First-principles data

Task: estimate the r²SCAN result for tetragonal Ta2Nb6W (I4/mmm).
Answer: calculated density 11.48 g/cm³, energy relative to competing phases 6 meV atom⁻¹, atomization energy per atom 6.96 eV per atom and D(E_F) 1.24 per eV per atom

Task: estimate the r2SCAN+rVV10 result for CaSiO3-walstromite.
Answer: calculated density 3.12 g/cm³, energy relative to competing phases 8 meV atom⁻¹ and atomization energy per atom 6.43 eV per atom
Experimentally, it has a density of 2.909 g/cm³ (wollastonite, 298 K, X-ray).

Q: What does r2SCAN+rVV10 give for triclinic Ag15AuSn8Te16Se8 (P1)?
A: The calculated density is 6.08 g/cm³, the energy relative to competing phases is 69 meV atom⁻¹ and the atomization energy per atom is 3.08 eV per atom.

Task: estimate the HSEsol result for trigonal Li17RhTa18O36 (P-3m1).
Answer: calculated density 9.93 g/cm³ and energy relative to competing phases 74 meV atom⁻¹

Q: What does r²SCAN give for rhombohedral ZnNi2SbO6 (R3)?
A: The calculated density is 6.46 g/cm³, the energy relative to competing phases is 56 meV atom⁻¹ and the atomization energy per atom is 4.41 eV per atom.

Q: What does r²SCAN give for tetragonal SrRuSi (P4/nmm)?
A: The calculated density is 4.70 g/cm³, the energy relative to competing phases is -17 meV atom⁻¹, the atomization energy per atom is 4.90 eV per atom and the D(E_F) is 0.28 per eV per atom.

Q: What does r²SCAN give for tialite (Al2TiO5)?
A: The calculated density is 3.72 g/cm³, the energy relative to competing phases is 23 meV atom⁻¹ and the atomization energy per atom is 6.55 eV per atom.
Experiment gives it a density of 3.68 g/cm³.

Q: What does r²SCAN give for orthorhombic Pr2Zr3O8Br2 (Pbcn)?
A: The calculated density is 5.49 g/cm³ and the energy relative to competing phases is 100 meV atom⁻¹.

Task: estimate the r²SCAN result for rhombohedral Ba2Sr(AsO4)2 (R-3m).
Answer: calculated density 5.34 g/cm³, energy relative to competing phases 9 meV atom⁻¹ and atomization energy per atom 5.15 eV per atom

Task: estimate the r²SCAN result for orthorhombic Bi3FeO6 (Cmc21).
Answer: calculated density 8.43 g/cm³, energy relative to competing phases 65 meV atom⁻¹ and atomization energy per atom 4.18 eV per atom

Q: What does r²SCAN give for triclinic Al15Sn8WO32 (P1)?
A: The calculated density is 4.23 g/cm³, the energy relative to competing phases is 148 meV atom⁻¹ and the atomization energy per atom is 5.75 eV per atom.

Q: What does r²SCAN give for monoclinic Hf6Zr30C36N (Pm) (NSP calculation)?
A: The calculated density is 7.50 g/cm³, the atomization energy per atom is 7.66 eV per atom and the D(E_F) is 0.167 per eV per atom.

Q: What does r2SCAN+rVV10 give for In2SeS (P3m1)?
A: The calculated density is 4.39 g/cm³, the energy relative to competing phases is 158 meV atom⁻¹ and the atomization energy per atom is 3.28 eV per atom.

Q: What does r2SCAN+U give for Mg24Ni7CoO32 (Pm-3m)?
A: The calculated density is 4.39 g/cm³ and the energy relative to competing phases is 0 meV atom⁻¹.

Task: estimate the r2SCAN+U+rVV10 result for rhombohedral PbTiO3 (R-3).
Answer: calculated density 6.60 g/cm³ and energy relative to competing phases 41 meV atom⁻¹
Experimentally, PbTiO3 (P4mm) has a density of 7.9 g/cm³ (single crystal).

Task: estimate the r2SCAN+rVV10 result for Na2Pb3S4 (R-3m).
Answer: calculated density 5.88 g/cm³, energy relative to competing phases 22 meV atom⁻¹ and atomization energy per atom 3.49 eV per atom

Q: What does r2SCAN+rVV10 give for monoclinic MoGa15Si8Te8 (C2)?
A: The calculated density is 4.86 g/cm³, the energy relative to competing phases is 165 meV atom⁻¹ and the atomization energy per atom is 3.53 eV per atom.

Q: What does r²SCAN give for L12 NbCo3 (Pm-3m) (no spin)?
A: The calculated density is 9.59 g/cm³, the atomization energy per atom is 5.13 eV per atom and the D(E_F) is 0.667 per eV per atom.

Task: estimate the r2SCAN+rVV10 result for monoclinic BaS2 (C2/c).
Answer: calculated density 3.82 g/cm³, energy relative to competing phases 6 meV atom⁻¹ and atomization energy per atom 4.48 eV per atom
In the lab, it shows a density of 3.84 g/cm³ (YbS2 type, single crystal, X-ray density, X-ray diffraction).

Task: estimate the r²SCAN result for Ca5Ge2As6 (Pbam).
Answer: calculated density 4.18 g/cm³, energy relative to competing phases 25 meV atom⁻¹ and atomization energy per atom 3.74 eV per atom

Task: estimate the r²SCAN result for orthorhombic Sc3Fe2Si3 (Cmcm).
Answer: calculated density 4.29 g/cm³, energy relative to competing phases 4 meV atom⁻¹, atomization energy per atom 5.10 eV per atom and D(E_F) 0.35 per eV per atom

Task: estimate the r²SCAN result for tetragonal Cu16ZnFe7Sn8Se32 (I-42m).
Answer: calculated density 5.58 g/cm³, energy relative to competing phases 25 meV atom⁻¹, atomization energy per atom 3.55 eV per atom and D(E_F) 0.00 per eV per atom

Q: What does r²SCAN give for cubic MgPt2Al (Fm-3m)?
A: The calculated density is 12.37 g/cm³, the energy relative to competing phases is 54 meV atom⁻¹, the atomization energy per atom is 5.14 eV per atom and the D(E_F) is 0.37 per eV per atom.

Q: What does r2SCAN+rVV10 give for tetragonal K2SnTe5 (I4/mcm)?
A: The calculated density is 5.03 g/cm³, the energy relative to competing phases is -20 meV atom⁻¹ and the atomization energy per atom is 2.88 eV per atom.
Experiment gives it a density of 5.02 g/cm³ (tetragonal, X-ray density).